We ran PBEsol on r2SCAN+rVV10 geometries on a substrate-free HfO2 film with a thickness of 8 cation layers, cut parallel to the (101) plane of the polar Pca21 crystal (polar direction c, strained +1.5% along both in-plane directions, compensating ions added per 37 Å² cell: 1 OH⁻ on the positive side, 1 H⁺ on the negative side) (remark: not checked against measurements) and found that its γ_surf (mean of both faces, relative to the equally strained crystal and free H2O at 0 K) is 1.26 J m⁻², its energy relative to the bulk monoclinic (P21/c) phase without strain and free H2O at 0 K is 444.8 meV per cation, its parent-crystal energy at the film's strain, referenced to the bulk monoclinic P21/c phase at zero strain is 76.7 meV per cation and its adsorption energy ΔE_ads of H2O on the bare slab, normalized per pair of surface charges added (negative if stabilizing) is -2.905 eV.